{"formula": "oxygen vacancy near the SiO2/Si(110) interface", "case": "5.0 Å into the amorphous SiO2 from interface 1, total charge 0, reaction: Si-Si + a free H atom → Si• + H-Si, or a bridge of H", "xc": "RPBE", "remark": "one path at one site in one model; not checked against measurements", "IS energy w.r.t. neutral site + H atom at infinite separation [eV]": 0.28, "saddle-point energy relative to the neutral site and a free H atom [eV]": 0.92, "E_FS relative to neutral site + free H atom [eV]": -1.11}